Simulation summary

At the optPBE-vdW level, the (001) facet of La3Y2Au3 in Immm (10.9 Å film) shows a density of states N(E) averaged over approximately EF ± 0.2 eV of 1.501 states/eV per atom.